First-principles data

* Fe2CoPd2Ni3 (space group Pmm2, #25): PBE unit cell dimension a 3.659 Å, unit cell dimension b 3.709 Å, length of lattice vector c 7.290 Å, density ρ 9.392 g/cc, average nearest-neighbor distance 2.535 Å
* Pd2GeSi (space group P21), -1.2% biaxial strain in the (001) plane: PBEsol unit cell dimension a 4.904 Å, unit cell dimension b 4.662 Å, length of lattice vector c 5.257 Å, density ρ 8.712 g/cc, average nearest-neighbor distance 2.470 Å, distance from palladium to the closest atom in its first coordination shell 2.415 Å
* MgCoO2 (space group Pmmm, #47): LDA unit cell dimension a 2.852 Å, unit cell dimension b 2.969 Å, length of lattice vector c 4.156 Å, density ρ 5.437 g/cc, average nearest-neighbor distance 2.059 Å, distance from magnesium to the closest atom in its first coordination shell 2.059 Å
* lead selenite (PbSeO3), two-dimensional crystal: PBEsol unit cell dimension a 5.873 Å, unit cell dimension b 6.729 Å, average nearest-neighbor distance 1.831 Å, geometric thickness (center to center of the outermost atoms) 2.627 Å, distance from selenium to the closest atom in its first coordination shell 1.678 Å, first-shell Se bond distance (max.) 1.745 Å
* Ru2CoPtSi8 (space group R3m, #160): PBEsol unit cell dimension a 3.801 Å, length of lattice vector c 41.52 Å, density ρ 6.528 g/cc, average nearest-neighbor distance 2.372 Å
* Sc3Ga2AlN6 (space group Cm, #8): r2SCAN unit cell dimension a 11.43 Å, unit cell dimension b 3.372 Å, length of lattice vector c 7.733 Å, density ρ 4.327 g/cc, average nearest-neighbor distance 1.971 Å, conventional unit cell angle β 97.10 °
* SbAlO3 (space group P4mm), at 2 GPa: rev-vdW-DF2 unit cell dimension a 3.584 Å, length of lattice vector c 4.410 Å, density ρ 5.767 g/cc, average nearest-neighbor distance 1.907 Å, distance from oxygen to the closest atom in its first coordination shell 1.766 Å, first-shell O bond distance (max.) 1.876 Å
* ordered ZrS1.5Se0.5 (space group P-6m2, #187): rev-vdW-DF2 unit cell dimension a 3.588 Å, length of lattice vector c 24.73 Å, density ρ 4.308 g/cc, average nearest-neighbor distance 2.606 Å
* LaRu4P12 (space group Im-3): r2SCAN unit cell dimension a 8.084 Å, density ρ 5.750 g/cc, average nearest-neighbor distance 2.357 Å, distance from ruthenium to the closest atom in its first coordination shell 2.364 Å, first-shell Ru bond distance (max.) 2.364 Å; vs experiment: a = 8.06 Å (filled skutterudite, high-pressure synthesis)
* Hf5Co4Ni (space group P4/mmm, #123), (001) biaxial strain, ε = +1%: PBEsol unit cell dimension a 3.145 Å, length of lattice vector c 15.35 Å, density ρ 12.98 g/cc, average nearest-neighbor distance 2.695 Å, distance from cobalt to the closest atom in its first coordination shell 2.681 Å, first-shell Co bond distance (max.) 2.717 Å
* Ta3Nb3Ru2C4 (space group P-3m1, #164): PBE unit cell dimension a 3.127 Å, length of lattice vector c 18.59 Å, density ρ 11.31 g/cc, average nearest-neighbor distance 2.280 Å, distance from ruthenium to the closest atom in its first coordination shell 2.750 Å, first-shell Ru bond distance (max.) 3.127 Å
* Hf3Al3C5 (space group P6_3/mmc, #194), at p = 5 GPa: PBEsol unit cell dimension a 3.284 Å, length of lattice vector c 27.00 Å, density ρ 8.909 g/cc, average nearest-neighbor distance 2.105 Å, average distance from the Hf site to its 6 nearest neighbors 2.331 Å
* Ca3Cu2O4Cl2 (space group I4/mmm, #139): PBE unit cell dimension a 3.879 Å, length of lattice vector c 21.94 Å, density ρ 3.845 g/cc, average nearest-neighbor distance 2.257 Å, distance from oxygen to the closest atom in its first coordination shell 1.941 Å, first-shell O bond distance (max.) 1.941 Å; vs experiment: a = 3.861 Å (powder)
* ordered W0.5Mo0.5O3 (space group P2_1/m, #11): rev-vdW-DF2 unit cell dimension a 3.840 Å, unit cell dimension b 3.738 Å, length of lattice vector c 14.21 Å, density ρ 6.122 g/cc, average nearest-neighbor distance 1.788 Å, conventional unit cell angle β 91.66 °
* body-centered tetragonal indium: PBEsol (remark: doubtful) unit cell dimension a 3.728 Å, length of lattice vector c 3.674 Å; vs experiment: a = 4.598 Å (tetragonal, 298 K, face-centred cell)
* Rb6ClBr5 (space group C2/m, #12), (100) biaxial strain, ε = +0.5%: r2SCAN unit cell dimension a 11.57 Å, unit cell dimension b 8.238 Å, length of lattice vector c 9.200 Å, density ρ 3.785 g/cc, average nearest-neighbor distance 3.530 Å, distance from rubidium to the closest atom in its first coordination shell 3.514 Å
* C14 Laves phase TiFe2 (space group P6_3/mmc, #194), +2.4% [0001] uniaxial strain: PBE (remark: doubtful) unit cell dimension a 4.736 Å, length of lattice vector c 7.939 Å, density ρ 6.873 g/cc, average nearest-neighbor distance 2.499 Å, distance from iron to the closest atom in its first coordination shell 2.339 Å, first-shell Fe bond distance (max.) 2.420 Å; vs experiment: unstrained TiFe2 (MgZn2 type, P63/mmc): a = 4.787, c = 7.815 Å (X-ray diffraction)
* MgZn2O3 (space group R3, #146), at p = 15 GPa: PBEsol unit cell dimension a 5.492 Å, length of lattice vector c 14.93 Å, density ρ 5.190 g/cc, average nearest-neighbor distance 1.911 Å, distance from magnesium to the closest atom in its first coordination shell 1.902 Å, first-shell Mg bond distance (max.) 1.925 Å
* anatase-type ZrO2 (space group I41/amd), -1% uniaxial strain along [001]: PBEsol unit cell dimension a 4.014 Å, length of lattice vector c 10.55 Å, density ρ 4.813 g/cc, average nearest-neighbor distance 2.069 Å, distance from oxygen to the closest atom in its first coordination shell 2.069 Å, first-shell O bond distance (max.) 2.137 Å; vs experiment: unstrained ZrO2 (baddeleyite, P21/c): density 5.89 g/cm³
* Ba2LaNbO6 (space group C2/m, #12), (100) biaxial strain, ε = +1%: PBE unit cell dimension a 10.61 Å, unit cell dimension b 6.199 Å, length of lattice vector c 6.267 Å, density ρ 5.975 g/cc, average nearest-neighbor distance 2.205 Å, distance from barium to the closest atom in its first coordination shell 2.749 Å
* Sc2GaAlN4 (space group P3m1), -2% biaxial strain in the (0001) plane: PBEsol unit cell dimension a 3.251 Å, length of lattice vector c 10.69 Å, density ρ 4.116 g/cc, average nearest-neighbor distance 1.964 Å, distance from gallium to the closest atom in its first coordination shell 1.967 Å, first-shell Ga bond distance (max.) 1.974 Å
* Na3AgFeO3 (space group Cc, #9): PBE+U unit cell dimension a 11.50 Å, unit cell dimension b 5.721 Å, length of lattice vector c 8.493 Å, conventional unit cell angle β 113.0 °
* L11 NiCu: PBEsol unit cell dimension a 2.473 Å, length of lattice vector c 12.20 Å, density ρ 9.425 g/cc, average nearest-neighbor distance 2.473 Å
* barium indium niobate (Ba2InNbO6) (space group P4/mmm, #123): PBE unit cell dimension a 4.170 Å, length of lattice vector c 8.523 Å, density ρ 6.481 g/cc, average nearest-neighbor distance 2.200 Å, distance from indium to the closest atom in its first coordination shell 2.085 Å, first-shell In bond distance (max.) 2.321 Å